First-principles data

Compound, Case, Functional, Remark, "ΔE_seg (reference: same defect in bulk RuAl, negative = segregation favored) [eV]"
diffusion of the pair of substitutional S and a vacancy on Ru sites along the Σ7 (321)[-111] symmetric tilt grain boundary in CsCl-type RuAl, -, RPBE, "not checked against measurements; the defect's lowest form includes an antisite, and might come apart", -1.53
diffusion of the interstitial C along the coincidence interface of RuAl(110) with Si-terminated 3C-SiC(111), "matched at 13:20 surface cells, rotated by 16.1°, SiC strained by 0.8% and -1.3%", GGA-PBEsol, the same calculation in r2SCAN missed its lab check; an idealized interface, -0.07